First-principles data

triclinic BaNi7Al4Ti2O18 [No. 2], temperature: 300; Boltzmann equation in r²SCAN+U; mean relative phonon linewidth at 300 K (r2SCAN+U) 1.6 %; coherence fraction κC/κL at 300 K (r2SCAN+U, BTE) 14.80 %